Within r²SCAN, Y5Ge2Bi (space group I4/mcm) is found to have an ω_p of 1.78 eV, a v_F,rms of 2.28 ×10⁵ m/s, a λ × ρ_0 of 38.9 ×10⁻¹⁶ Ω m², a smallest intraband plasma frequency of 1.61 eV, a max. plasma freq. of 2.08 eV and a ρλ product along the best axis of 30.3 ×10⁻¹⁶ Ω m².